{"compound": "α-cristobalite SiO2(101) with 2.4 OSiMe3 and 2.4 OH per nm²", "system": "Si atom (in SiH2; bonded to 2 H, and to C and Si of the surface) of reacted SiH2 (turned into CH5Si (with CH3 from the slab, on Si)), coverage 0.61 per nm²", "method": "r²SCAN+rVV10", "remark": "one of several forms of this termination; other products may be lower", "r(Si-H) [Å]": 1.49, "interatomic distance of the Si-C bond (adsorbate to substrate) [Å]": 1.88, "Si–Si bond distance to the substrate surface [Å]": 2.36, "vertical offset Δz from the highest non-H atom of the pre-adsorption surface [Å]": -1.0}
{"compound": "bare Cu(111) slab", "system": "Si atom (bonded to 2 H and 2 N, and to 2 Cu of the surface) of intact adsorbed SiH2(NMe2)2, surface coverage 1.14 nm⁻²", "method": "r²SCAN+rVV10", "r(Si-H) [Å]": 1.63, "shortest Si-N bond distance [Å]": 1.71, "largest bonded Si–N distance [Å]": 1.79, "interatomic distance of the Si-Cu bond (adsorbate to substrate) [Å]": 2.33, "vertical offset Δz from the highest non-H atom of the pre-adsorption surface [Å]": 2.0}